DFT results

amorphous phase of In-Ga-Zn-O with 1:1:4 cation stoichiometry, O atom (bonded to 1 In, 2 Ga and 1 Zn; to 1 In and 2 Ga without the defect; 2.63 Å from the defect) at interstitial H (charge +1; as a hydroxyl; nearest metals Zn at 2.4 Å, Ga at 2.4 Å, Zn at 2.6 Å, In at 2.7 Å and Ga at 2.8 Å)
functional: r2SCAN
remark: not checked against measurements; a learned potential made the glass; includes a lasting rearrangement of the glass; without the cell's charged background, about 0.2 eV higher per unit of positive charge; with the core hole its sign may differ
initial-state O 1s binding-energy shift (relative to its element's mean in the defect-free film): 0.14 eV
initial-state O 1s binding-energy shift (relative to the same atom without the defect): 0.14 eV

amorphous InGaZnO$_{4}$ with a low mass density of 5.24 g cm⁻³, O atom (neighbours Zn at 1.95 Å (which has 4 O), Zn at 1.95 Å (4 O), In at 2.14 Å (6 O), In at 2.29 Å (4 O); 3.68 Å from the defect) at an O vacancy holding one H (charge -1; as H on metal; the missing O was bonded to 2 In and 1 Zn; nearest metals In at 1.5 Å, In at 1.8 Å, Zn at 2.1 Å, Ga at 3.3 Å and Zn at 3.5 Å)
functional: r2SCAN
remark: not checked against measurements; a learned potential made the glass; it may ionize in a larger cell; metals trap two of the electrons, and in HSE06 such forms are almost never as stable as charge +1; without the cell's charged background, about 0.2 eV higher per unit of positive charge; with the core hole its sign may differ
initial-state O 1s binding-energy shift (relative to its element's mean in the defect-free film): 0.30 eV
initial-state O 1s binding-energy shift (relative to the same atom without the defect): -0.26 eV